Calculations on the (001) surface of Co (space group Fm-3m) (15.8 Å film) with PBE yield an average nearest-neighbor distance of 2.466 Å, a slab thickness between the outermost nuclei of 13.98 Å and a shortest interatomic distance of 2.440 Å.

Calculations on Fe substituting for Ta (FeTa) in a sheet of tantalum tungsten selenide (TaWSe₄) (1 of 6 replaced) with PBE yield a cell length a of 3.369 Å, a cell length b of 5.858 Å, a vertical height h between the lowest and highest atoms of 3.420 Å, an average bond length at the dopant site (6 nearest neighbors) of 2.446 Å and an areal strain based on area per atom of -1.754 %.

Calculations on Bi substituting for Hf (BiHf) (site 5 of 5) in hafnium zirconium titanium nitride (Hf₅ZrTiN₇) (space group R3m) (Bi doping level: 6.67%) with r2SCAN yield a N(E) within ~0.4 eV of EF of 0.308 states/eV per atom.

With r2SCAN, we obtain for a (010) film of CrAs (about 7 Å thick, with P for the outermost As) a N(E) within ~0.2 eV of EF of 0.382 states/eV per atom, a spin polarization around the Fermi energy of 78.01 % and a maximum spin magnetic moment on a single atom of 3.330 μB.

Calculations on a 2D sheet of bismuth indium selenide (BiInSe₃) (space group C2/m) (1-layer-thick film) with HSE06@PBE yield an ionization energy of 5.96 eV.

Calculations on Cd₄SO₃ (space group Pm3̄m) with LDA yield a Debye temperature ΘD from the average sound velocity of 361.8 K.

With r2SCAN, we obtain for a (100)-cut slab of strontium tin phosphide (SrSnP) (film thickness ~9 Å, plane indexed on the ordered lattice, Bi replacing the outermost Sn atoms) (remark: doubtful) a N(E) within ~0.2 eV of EF of 0.348 states/eV per atom.

Calculations on a neutral Al vacancy in ScAlN2 (space group Cmmm) (under +1.6% of biaxial strain in the (110) plane ({100} on the underlying cubic axes), 32-atom cell, from the pure elements) with r²SCAN+rVV10 (remark: doubtful: it includes the strain energy of another functional's geometry) yield a defect formation energy of 6.73 eV.

Calculations on the (110) surface of zinc-blende GaP (space group F-43m) (5.8 Å film) with PBE0@PBE yield an electron affinity χ of 4.51 eV. Experiment gives it an electron affinity of 3.45 eV (single crystal, (110) face, cleaved surface, approximate preliminary value, photoemission).

Calculations on molybdenum chromium carbide (MoCrC₂) (space group P3̄m1) with PBEsol yield a Debye temperature ΘD from the average sound velocity of 879.2 K.

With PBE, we obtain for the (001) surface of Ti3Sn (space group Cmcm) (4.7 Å film) an average nearest-neighbor distance of 2.745 Å, a slab thickness between the outermost nuclei of 3.022 Å and a shortest interatomic distance of 2.681 Å.

With r²SCAN+D3(BJ), we obtain for a sheet of 4H-CdI2 (space group P63mc) (3 layers) a cleaving energy of 0.20 J/m2.

Calculations on Y substituting for Zr (site 2 of 2) in HfZr3O8 (space group Pmm2) (1 in 6) with r2SCAN yield a cell length a of 3.640 Å, a cell length b of 7.259 Å, a c-axis length of 5.214 Å, an average bond length at the dopant site (4 nearest neighbors) of 2.264 Å and a relative variation of the volume per atom of 2.379 %.

With GFN1-xTB (tight binding), we obtain for tungsten molybdenum rhenium sulfide (WMo₂ReS₈) (space group Pmm2) (remark: doubtful: it relaxed to a cell whose proportions differ from the given one's by over 8%) a N(E) within ~0.4 eV of EF of 0.239 states/eV per atom.

With r2SCAN, we obtain for neutral interstitial Al (Alᵢ) in aluminum nitride (36 atoms per supercell) a theoretical largest eigenvalue gap in the neighborhood of the Fermi level of 1.957 eV and a theoretical gap between the highest occupied and lowest unoccupied levels of 0.000 eV. Experimentally, undoped AlN (P63mc) has a band gap of 6.1 eV (direct).

With PBEsol, we obtain for Pd substituting for Ni in FeCoPtNi (space group Pmmm) (25% Pd) a N(E) within ~0.4 eV of EF of 0.829 states/eV per atom, a spin polarization around the Fermi energy of -43.16 %, a total spin moment ms of the cell of 22.14 μB and a maximum spin magnetic moment on a single atom of 2.879 μB.